First-principles data

| Compound | Symmetry | System | Method | Remark | ΔE_f [eV per atom] |
|---|---|---|---|---|---|
| Ca4SnGeS6 | C2/m | - | DFT-LDA | - | -1.7 |
| AuCuSb | P213 | - | BEEF-vdW | - | 0.0 |
| ScZrCoZn | P4mm | - | r²SCAN | - | -0.4 |
| Zr2PtNi | P21/m | - | GGA-PBEsol | - | -0.8 |
| V2Mn4GeSi | P4/mmm | - | DFT-LDA | doubtful: it includes the strain energy of another functional's geometry | -0.3 |
| Zr2Ti2C3 | C2/m | - | SCAN+rVV10 | doubtful: it includes the strain energy of another functional's geometry | -1.0 |
| Pd4CuNiIn6 | I4/mmm | - | HSE | - | -0.5 |
| TiCoIrPt | P4_222 | - | GGA-PBEsol | - | -0.3 |
| Fr3K2AgSbP | R3m | - | r²SCAN | - | -0.4 |
| La6SiPb2 | Amm2 | - | r²SCAN | - | -0.6 |
| V3Nb3Ge2Si | P-62m | spins ferromagnetic | r²SCAN | - | -0.6 |
| CuIrCl6 | C2/m | - | r²SCAN+D3(BJ) | doubtful: it includes the strain energy of another functional's geometry | -0.6 |